* KNaBeH4 in P6_3, hexagonal: r2SCAN mean Bader effective charge Q_B of K 0.82 e, mean Bader effective charge Q_B of Na 0.85 e, mean Bader effective charge Q_B of Be 1.61 e, mean Bader effective charge Q_B of H -0.82 e
* W2AlGe3 in P4mm: r2SCAN mean Bader effective charge Q_B of W -0.29 e, mean Bader effective charge Q_B of Al 1.77 e, mean Bader effective charge Q_B of Ge -0.40 e
* Sc3Au4Zn2 in Amm2, orthorhombic: r2SCAN mean Bader effective charge Q_B of Sc 1.67 e, mean Bader effective charge Q_B of Au -1.30 e, mean Bader effective charge Q_B of Zn 0.10 e
* RbPdAsS4 in I4/mcm, tetragonal: r²SCAN+rVV10 mean Bader effective charge Q_B of Rb 0.84 e, mean Bader effective charge Q_B of Pd 0.40 e, mean Bader effective charge Q_B of As 1.17 e, mean Bader effective charge Q_B of S -0.60 e
* TlAgBe2Cl6 in C2/c, monoclinic: r2SCAN mean Bader effective charge Q_B of Tl 0.79 e, mean Bader effective charge Q_B of Ag 0.64 e, mean Bader effective charge Q_B of Be 1.73 e, mean Bader effective charge Q_B of Cl -0.81 e
* Y3Rh4 in R-3, rhombohedral: r2SCAN mean Bader effective charge Q_B of Y 1.61 e, mean Bader effective charge Q_B of Rh -1.21 e
* Rh2AgGa2 in P4/mbm, tetragonal: r2SCAN mean Bader effective charge Q_B of Rh -0.57 e, mean Bader effective charge Q_B of Ag 0.07 e, mean Bader effective charge Q_B of Ga 0.54 e
* Y2RhIr in P4/mmm, tetragonal: r2SCAN mean Bader effective charge Q_B of Y 1.65 e, mean Bader effective charge Q_B of Rh -1.45 e, mean Bader effective charge Q_B of Ir -1.86 e